InGaZnO4 in the amorphous phase, In atom (bonded to 5 O at 2.06 to 2.26 Å), defect-free, quenched sample 1 by DFT-r2SCAN (remark: such values missed their lab check, which had only other elements; a learned potential made the glass) → indium-115 quadrupolar coupling C_Q 308 MHz, electric-field-gradient (EFG) asymmetry η 0.83
amorphous SiO2 surface at a coverage of 4.1 OH per nm², N atom (in C6H16NSi; bonded to 2 C and Si; accepting an H bond from O) of the adsorbed product of the step O-H* + SiMe3(NEt2) → O-SiMe2(NEt2)* + CH4, coverage 0.69 per nm² by r2SCAN on r2SCAN+rVV10 geometries (remark: one small patch, and a learned potential made the glass; the surface is metastable, as it has a lower form; the product may have lower forms) → Bader atomic charge q(N) in the electronic ground state -1.51 e, Bader atomic charge q(N) in the core-hole final state, hole charge counted -1.32 e, Bader electrons gained by the adsorbate upon core-hole creation (overestimates the charge transfer) 0.12
m-HfO2, H_i-V_Hf associate, charge -3, C1 symmetry by RPBE at r2SCAN's lattice → hydrogen–oxygen bond distance in the defect center 1.000 Å, H···O distance from the defect H atom to the nearest acceptor it points toward 1.72 Å
the reaction CH3C(C)C(CC)CHCHCC* → CH3C(C)C(C)CHCHCC* + C* on Ru(0001) by harmonic transition-state theory on optB88-vdW//rev-vdW-DF2 (remark: the same calculation in rev-vdW-DF2 missed its lab check on barriers) → log10 of the forward rate constant in s⁻¹ at 200 °C 4.0, log10 of the forward rate constant in s⁻¹ at 300 °C 5.7, log10 of the forward rate constant in s⁻¹ at 400 °C 6.8, 300 °C reverse rate constant per site at unit coverages, log10(k/s⁻¹) 0.3
clean, 2×1-reconstructed (001) face of silicon, band of the antisymmetric Si-H stretch of SiH3 bonded to Ge (2 modes per cell) at the reacting site after the step SiH4(g) → SiH3* + H* (at neighbouring atoms of two dimers in one row (bare Si and bare Ge)), 2.4 nm² cell by DFT-PBEsol (remark: not checked against measurements; the product may have lower forms) → out-of-plane IR intensity per cell 4.3 km/mol
a-Al2O3 with a surface OH coverage of 7.2 per nm², reaction Mo(CO)6 → Mo(CO)5* + CO at a full inhibitor layer of hexanethiol (bound by HexSH + OH* → C6H13S* + H2O; 4.5 per nm²), 1.11 nm² cell, gas at 10 Pa by transition-state theory on ωB97M-V//r2SCAN+rVV10 (remark: not checked against measurements; from a constrained structure, not a true saddle; one patch of a glass that a learned potential made; the final products' energy is unknown; the slab has a lower form; with estimated vibrations) → log10 of the net rate per site in s⁻¹ at 150 °C, ignoring competing reactions -56.4, log10 of the net rate per site in s⁻¹ at 250 °C, ignoring competing reactions -45.7, log10 of the net rate per site in s⁻¹ at 350 °C, ignoring competing reactions -38.4